DFT results

Crystal & Space group & Method & Total magnetic moment per atom [Bohr magnetons per atom] \\
\hline
BaNi2Si & Pmmn, #59 & r2SCAN & 0.00 \\